{"compound": "triclinic NiO2F2", "space_group": "No. 2", "system": "+1.2% uniaxial strain along [010]", "method": "r²SCAN+rVV10", "cell volume per atom [Å³/atom]": 10.8}
{"compound": "monoclinic In3AsS3", "space_group": "No. 8", "method": "GGA-PBEsol", "cell volume per atom [Å³/atom]": 27.5}